PET-OMat-S (machine-learned potential) gives UCoP₂ (P4/nmm, No. 129) a volume of 16 Å³ per atom.
PET-OMat-S (machine-learned potential) gives Cr₄RhPt (F-43m, No. 216) a volume of 13 Å³ per atom.